DFT results

Sr4Fe2O7 (C2/m) by r²SCAN+U → density 5.12 g/cm³, energy above competing phases 26 meV/atom
ThNCl (P4/nmm) by r²SCAN → density 7.98 g/cm³, energy above competing phases -318 meV/atom, cohesive energy 6.45 eV/atom